{"formula": "Sr2Pd4P3", "sg": "#119", "xc": "DFT (r2SCAN)", "mean density of states in a window of roughly ±0.4 eV centred on E_F [states/eV per atom]": 0.409}
{"formula": "Sn3SbBi3", "sg": "#2", "xc": "optB88-vdW", "mean density of states in a window of roughly ±0.4 eV centred on E_F [states/eV per atom]": 0.535}